Within r2SCAN, Zr5NiAs3 (P63/mcm) is found to have a g(EF) of 0.67 per eV per atom.